Compound  Space group  Theory  Result
Hf3Ag2In3  Immm  r2SCAN  ε″ (interband, 3 eV) 17; ε″ (interband, 5 eV) 9.3
Ba2Pd6PtP  C2/m  r2SCAN  orbital-resolved DOS at EF for Ba 5d (eV⁻¹ per Ba atom) 0.19; orbital-resolved DOS at EF for Pd 4d (eV⁻¹ per Pd atom) 0.26; orbital-resolved DOS at EF for Pt 5d (eV⁻¹ per Pt atom) 0.35; orbital-resolved DOS at EF for P 3p (eV⁻¹ per P atom) 0.70
Pd2PtGe2  Cmc21  r2SCAN  average net Bader charge per Pd atom -0.24 e; average net Bader charge per Pt atom -0.56 e; average net Bader charge per Ge atom 0.52 e
AcNbON2  P4mm  r2SCAN  energy above the convex hull 0.0 meV per atom; cohesive energy Ec 6.52 eV atom⁻¹; ρ_calc 8.63 g/cm³; formation energy with SOC -2.044 eV atom⁻¹